Task: estimate the DFT-HSE06 result for the O–O complex ($\mathrm{O_{i}}$–$\mathrm{O_{i}}$) in ferroelectric orthorhombic HfO$_2$ (charge +1, spin 1/2, about C1 symmetry, nucleus: O with 1 O at 1.32 Å and 3 Hf at 2.15 to 2.80 Å, part of the defect, 1.32 Å from the atom with the most spin) (remark: this charge is never the stable one; the electron may be partly the host's own).
Answer: p-projected spin magnetization within the atom's PAW sphere 0.266 electrons

Task: estimate the DFT-HSE06 result for the Mg–C complex ($\mathrm{Mg_{Hf}}$–$\mathrm{C_{O}}$) in ordered Hf$_{0.5}$Zr$_{0.5}$O$_2$ (space group Pc) (polar orthorhombic phase, Hf and Zr in alternate (001) planes, charge +1, spin 1/2, on the O site with 2 Hf and 1 Zr at a mean 2.11 Å, about C1 symmetry, nucleus: O with 1 C at 1.38 Å, 1 Mg at 2.12 Å, 1 Zr at 2.31 Å and 1 Hf at 2.67 Å, 1.38 Å from the atom with the most spin) (remark: this charge is never the stable one).
Answer: p-projected spin magnetization within the atom's PAW sphere 0.081 electrons

Task: estimate the DFT-HSE06 result for the Zr–Ca complex ($\mathrm{Zr_{Al}}$–$\mathrm{Ca_{Al}}$) in sapphire (Al$_2$O$_3$) (charge +1, spin 1/2, about C1 symmetry, nucleus: O with 4 Al at 1.86 to 1.98 Å, 2.61 Å from the atom with the most spin).
Answer: p-projected spin magnetization within the atom's PAW sphere 0.020 electrons

Task: estimate the DFT-HSE06 result for an Os atom occupying a Zr lattice site in monoclinic ZrO$_2$ (space group P2$_1$/c) (charge +1, spin 3/2, about C1 symmetry, nucleus: O with 1 Os at 2.04 Å and 3 Zr at 2.23 to 2.52 Å, 2.04 Å from the atom with the most spin).
Answer: p-projected spin magnetization within the atom's PAW sphere 0.068 electrons